[DD-PBE0 on HSE06 geometries] silicon, In–Fe defect pair (In_Si–Fe_i), charge 0, spin 3/2, about C2v symmetry, nucleus: Si with 4 Si at 2.35 to 2.36 Å, 5.95 Å from the atom with the most spin, mean of 2 alike (remark: the isotropic part lacks core polarization): isotropic hyperfine interaction with the ²⁹Si nucleus = -4.47 MHz, b(²⁹Si) (A∥ = a + 2b) = -0.67 MHz